First-principles data

gas-phase dissociation MoO2(OEt) → MoO(OEt) + O | PBE0-D3(BJ)//ωB97X-D3(BJ) (remark: not checked against measurements) | bond dissociation energy at 0 K 6.14 eV
SbHF → SbH + F (gas phase) | ωB97M-V//ωB97X-D3(BJ) (remark: not checked against measurements) | bond dissociation energy at 0 K 4.21 eV
Mo(CO)3(NH3) + CO dissociation channel of the isolated Mo(CO)4(NH3) molecule | PBE0-D3(BJ)//ωB97X-D3(BJ) (remark: not checked against measurements) | bond dissociation energy at 0 K 1.66 eV
the gas-phase dissociation AlMe2(AsH3) → AlMe(AsH3) + CH3 | CCSD(T)//ωB97X-D3(BJ) (remark: not checked against measurements) | bond dissociation energy at 0 K 2.04 eV
gas-phase dissociation GaHEt2 → GaHEt + C2H5 | ωB97M-V//ωB97X-D3(BJ) (remark: not checked against measurements) | bond dissociation energy at 0 K 2.98 eV
bond scission in a free GaCl$_3$(NH$_3$) molecule to form GaCl$_3$ and NH$_3$ | B2GP-PLYP-D3(BJ)//ωB97X-D3(BJ) (remark: not checked against measurements) | bond dissociation energy at 0 K 1.33 eV
gas-phase dissociation Ti(NMe2)2(OH)2 → Ti(NMe2)2(OH) + OH | ωB97M-V//ωB97X-D3(BJ) (remark: not checked against measurements) | bond dissociation energy at 0 K 4.68 eV
the gas-phase dissociation CF2Cl → CF2 + Cl | PBE0-D3(BJ)//ωB97X-D3(BJ) (remark: not checked against measurements) | bond dissociation energy at 0 K 2.39 eV
bond scission in a free CoCl$_2$(C$_2$H$_4$) molecule to form CoCl$_2$ and C$_2$H$_4$ | r2SCAN-D4//ωB97X-D3(BJ) (remark: not checked against measurements) | bond dissociation energy at 0 K 0.66 eV
gas-phase dissociation Pd(allyl)(OH) → Pd(OH) + allyl | r2SCAN-D4//ωB97X-D3(BJ) (remark: not checked against measurements) | bond dissociation energy at 0 K 2.96 eV
gas-phase dissociation SiMe3Cl → SiMe3 + Cl | r2SCAN-D4//ωB97X-D3(BJ) (remark: not checked against measurements) | bond dissociation energy at 0 K 4.95 eV
gas-phase dissociation HfCl(OEt) → HfCl + OEt | r2SCAN-D4//ωB97X-D3(BJ) (remark: not checked against measurements; the spin-orbit correction may lower a closed shell slightly too much; a structure keeps a stray imaginary mode) | bond dissociation energy at 0 K 5.27 eV
the gas-phase dissociation SiF3(O2CH) → SiF3 + O2CH | B2GP-PLYP-D3(BJ)//ωB97X-D3(BJ) (remark: not checked against measurements) | bond dissociation energy at 0 K 5.53 eV
gas-phase dissociation OtBu → tBu + O, parent molecule: tert-butoxyl radical | r2SCAN-D4//ωB97X-D3(BJ) (remark: not checked against measurements) | bond dissociation energy at 0 K 3.90 eV
VO(NH$_2$)$_2$ → V(NH$_2$)$_2$ + O (gas phase) | B2GP-PLYP-D3(BJ)//ωB97X-D3(BJ) (remark: not checked against measurements) | bond dissociation energy at 0 K 7.00 eV
CHFClI → CFClI + H (gas phase) | PBE0-D3(BJ)//ωB97X-D3(BJ) (remark: not checked against measurements) | bond dissociation energy at 0 K 3.87 eV
gas-phase dissociation SiH3(OSiMe3) → SiH3 + OSiMe3 | PBE0-D3(BJ)//ωB97X-D3(BJ) (remark: not checked against measurements) | bond dissociation energy at 0 K 5.23 eV
the gas-phase dissociation MoO2(NH2) → MoO(NH2) + O | CCSD(T)//ωB97X-D3(BJ) (remark: not checked against measurements; some of this molecule's thresholds have a large triples correction) | bond dissociation energy at 0 K 6.68 eV
gas-phase dissociation AlH2(SiMe3) → AlH(SiMe3) + H | CCSD(T)//ωB97X-D3(BJ) (remark: not checked against measurements) | bond dissociation energy at 0 K 3.49 eV
homolytic In–allyl bond cleavage in gas-phase In(allyl) | PBE0-D3(BJ)//ωB97X-D3(BJ) (remark: not checked against measurements; a structure keeps a stray imaginary mode) | bond dissociation energy at 0 K 1.85 eV
gas-phase dissociation SiH2(NHtBu)2 → SiH2(NHtBu) + NHtBu | B2GP-PLYP-D3(BJ)//ωB97X-D3(BJ) (remark: not checked against measurements) | bond dissociation energy at 0 K 4.27 eV
gas-phase dissociation SnMe3(OSiH3) → SnMe3 + SiH3O | B2GP-PLYP-D3(BJ)//ωB97X-D3(BJ) (remark: not checked against measurements) | bond dissociation energy at 0 K 4.47 eV
ReCl$_5$ → ReCl$_4$ + Cl (gas phase) | PBE0-D3(BJ)//ωB97X-D3(BJ) (remark: not checked against measurements) | bond dissociation energy at 0 K 2.71 eV
bond scission in a free AlH$_2$(NiPr$_2$) molecule to form AlH$_2$ and NiPr$_2$ | PBE0-D3(BJ)//ωB97X-D3(BJ) (remark: not checked against measurements) | bond dissociation energy at 0 K 3.77 eV